{"formula": "V_N near the a-Al2O3/a-Si3N4 interface", "case": "5.2 Å into the amorphous Si3N4 from interface 2, at a site bonded to 3 Si", "xc": "HSE06", "remark": "one site in one model", "net spin moment (charge state -1) [μB]": 0.00, "shortest distance across the vacancy, Si-Si (charge state -1) [Å]": 2.33}
{"formula": "interstitial H defect in the near-interface region of an Al2O3/4H-SiC(0001) stack", "case": "3.8 Å into the amorphous Al2O3 from interface 2, the C face, (000-1), of 4H-SiC against Al2O3, bonded to 2 O at charge +1, bonded to 1 O at charge -1", "xc": "HSE06", "remark": "one site in one model", "net spin moment (charge state +1) [μB]": 0.00, "length of the H atom's shortest bond, to O (charge state +1) [Å]": 1.062, "intrinsic atomic orbital (IAO) charge of the H atom (charge state +1) [e]": 0.38}
{"formula": "Si_Al-H complex near the a-Al2O3/a-InGaZnO4 interface", "case": "0.9 Å into the amorphous Al2O3 from interface 1", "xc": "HSE06", "remark": "one site in one model; the passivant doesn't stay bonded at the defect", "net spin moment (charge state +2) [μB]": 0.00}
{"formula": "single Mo impurity atom in glassy SiOₓ with x = 1.75", "case": "charge +3, mean over cells' lowest sites", "xc": "r²SCAN", "remark": "the glass is a bond-switching model", "net spin moment [μB]": 3}
{"formula": "F on Se's site in free-standing monolayer GeSe (puckered)", "xc": "HSE06", "remark": "such sites, shapes and spins missed their lab check", "net spin moment (charge +1) [μB]": 0.0, "distance from the F atom to its nearest neighbour, Ge (charge +1) [Å]": 1.99, "Bader charge of the F atom (charge +1) [e]": -0.80, "net spin moment (charge 0) [μB]": 1, "distance from the F atom to its nearest neighbour, Ge (charge 0) [Å]": 1.81, "Bader charge of the F atom (charge 0) [e]": -0.79}
{"formula": "SiO2/Si(001) interface (model 3)", "case": "Si dangling bond (backed by three Si, a centre of the Pb family) with added S near the interface, 0.9 Å into the Si from interface 1", "xc": "HSE06", "remark": "one site in one model; the passivant also bonds to other atoms; its rebonding leaves an atom further out short of a bond", "net spin moment (charge state -1) [μB]": 0.00, "length of the S atom's shortest bond, to Si (charge state -1) [Å]": 2.109, "intrinsic atomic orbital (IAO) charge of the S atom (charge state -1) [e]": -0.41}
{"formula": "an O vacancy with added F near the interface of monoclinic HfO2(001) on amorphous SiO2", "case": "2.0 Å into the amorphous SiO2 from interface 1", "xc": "HSE06", "remark": "one site in one model", "net spin moment (charge state -1) [μB]": 0.00, "length of the F atom's shortest bond, to Si (charge state -1) [Å]": 1.589, "intrinsic atomic orbital (IAO) charge of the F atom (charge state -1) [e]": -0.55}
{"formula": "near-interface V_Ge in a SiO2/Si0.75Ge0.25(001) stack (Si0.75Ge0.25 strained to the Si lattice)", "case": "4.7 Å into the Si0.75Ge0.25 from interface 2, at a site bonded to 1 Ge + 3 Si", "xc": "HSE06", "remark": "one site in one model", "net spin moment (charge state +2) [μB]": 0.00, "shortest distance across the vacancy, Si-Ge (charge state +2) [Å]": 3.30}
{"formula": "Si vacancy with added H near the interface of nitrided SiO2 on 4H-SiC(11-20)", "case": "2.2 Å into the 4H-SiC from interface 1", "xc": "HSE06", "remark": "one site in one model; a broken-symmetry spin state", "net spin moment (charge state 0) [μB]": 1, "length of the H atom's shortest bond, to N (charge state 0) [Å]": 1.011, "intrinsic atomic orbital (IAO) charge of the H atom (charge state 0) [e]": 0.31, "largest Hirshfeld spin of one atom, on C (charge state 0) [μB]": 0.57}
{"formula": "H_i near Al2O3/In-terminated InAs(001)", "case": "2.0 Å into the InAs from interface 2, the lower cation-terminated (001) face of InAs against Al2O3, bonded to 1 As at charge +1, bonded to 1 In at charge -1", "xc": "HSE06", "remark": "one site in one model", "net spin moment (charge state -1) [μB]": 0.00, "length of the H atom's shortest bond, to In (charge state -1) [Å]": 1.727, "intrinsic atomic orbital (IAO) charge of the H atom (charge state -1) [e]": -0.14}
{"formula": "gallium vacancy near the interface of Al2O3 with the As-terminated (001) surface of In0.5Ga0.5As", "case": "2.4 Å into the In0.5Ga0.5As from interface 1, the upper As-terminated (001) face of In0.5Ga0.5As against Al2O3, at a site bonded to 4 As", "xc": "HSE06", "remark": "one site in one model", "net spin moment (charge state -1) [μB]": 0.00, "shortest distance across the vacancy, As-As (charge state -1) [Å]": 2.48}
{"formula": "•N≡Ga3 dangling bond with an added F, near the interface of Si3N4 on polar-face Al0.25Ga0.75N", "case": "1.0 Å into the Al0.25Ga0.75N from interface 2, the N face, (000-1), of Al0.25Ga0.75N against Si3N4", "xc": "HSE06", "remark": "one site in one model", "net spin moment (charge state 0) [μB]": 0.00, "length of the F atom's shortest bond, to N (charge state 0) [Å]": 1.448, "intrinsic atomic orbital (IAO) charge of the F atom (charge state 0) [e]": -0.21}
{"formula": "Al-for-Ga substitution near the interface of pseudomorphic Al0.25Ga0.75N on GaN(0001)", "case": "6.2 Å into the GaN from interface 1, the Ga face, (0001), of GaN against Al0.25Ga0.75N, at a site bonded to 4 N", "xc": "HSE06", "remark": "one site in one model", "net spin moment (charge state 0) [μB]": 0.00, "length of the Al atom's shortest bond, to N (charge state 0) [Å]": 1.895, "intrinsic atomic orbital (IAO) charge of the Al atom (charge state 0) [e]": 1.08}
{"formula": "one Sn atom incorporated in the a-SiC:H network with 42% H", "case": "charge +2, mean over cells' lowest sites", "xc": "r²SCAN", "remark": "the glass is a bond-switching model", "net spin moment [μB]": 0.0}
{"formula": "near-interfacial O_i defect in an a-HfO2/a-InGaZnO4 stack", "case": "5.9 Å into the amorphous InGaZnO4 from interface 2, bonded to 1 In + 1 O + 1 Zn at charge 0, bonded to 1 Ga + 1 In + 1 Zn at charge -2", "xc": "HSE06", "remark": "one site in one model", "net spin moment (charge state 0) [μB]": 0.00, "length of the O atom's shortest bond, to O (charge state 0) [Å]": 1.431, "intrinsic atomic orbital (IAO) charge of the O atom (charge state 0) [e]": -0.58}
{"formula": "V_O near the a-HfO2/a-Al2O3 interface", "case": "4.1 Å into the amorphous HfO2 from interface 1, at a site bonded to 3 Hf", "xc": "HSE06", "remark": "one site in one model", "net spin moment (charge state -2) [μB]": 0.00, "shortest distance across the vacancy, Hf-Hf (charge state -2) [Å]": 3.31}